DFT results

We ran LDA on trigonal B₈P₇N [P3m1] (remark: doubtful: it includes the strain energy of another functional's geometry) and found that its energy relative to the composition-weighted average of BN and BP in their P63mc forms is 171.6 meV/atom.

When B2PN [Pmc21] is calculated with PET-OMAD-S (machine-learned potential), the energy relative to the composition-weighted average of BN and BP in their P63mc forms is 437.1 meV/atom.